DFT results

| Crystal | System | Method | Remark | NQCC C_Q for ¹⁷O [MHz] |
|---|---|---|---|---|
| a-In–Ga–Zn–O with cation ratio In:Ga:Zn = 2:1:2 | O atom (bonded to 1 In, 1 Ga and 2 Zn at 1.83 to 2.25 Å), defect-free, quenched sample 3 | LAK on r²SCAN geometries | such values missed their lab check; a learned potential made the glass | -2.34 |
| amorphous Ga-Zn oxide (Ga:Zn = 1:5) | O atom (bonded to 4 Zn; 2.64 Å from the defect) at an O vacancy (charge +2; the missing O was bonded to 4 Zn; nearest metals Zn at 2.1 Å, Zn at 2.3 Å, Zn at 2.3 Å, Zn at 2.4 Å and Zn at 2.9 Å) | HSE06 on r²SCAN geometries | such values missed their lab check; a learned potential made the glass | 3.18 |